Calculated properties

[r2SCAN on HSE06 geometries] wurtzite GaN (P63mc), As on N's site, charge +1, spin 1/2, about C1 symmetry, nucleus: Ga with 4 N at 1.96 to 1.97 Å, 3.27 Å from the atom with the most spin (remark: the isotropic part lacks core polarization; in a test radical the isotropic part was over 25% off the all-electron value): isotropic ⁶⁹Ga hyperfine coupling a = -18.2 MHz, axial ⁶⁹Ga hyperfine coupling b (A∥ = a + 2b) = 1.24 MHz
[HSE06] monoclinic Ga2O3, O self-interstitial, charge +1, spin 1/2, about C1 symmetry, nucleus: Ga with 6 O at 1.90 to 2.03 Å, 2.0 Å from the atom with the most spin (remark: the isotropic part lacks core polarization): isotropic ⁶⁹Ga hyperfine coupling a = -20.0 MHz, axial ⁶⁹Ga hyperfine coupling b (A∥ = a + 2b) = 2.27 MHz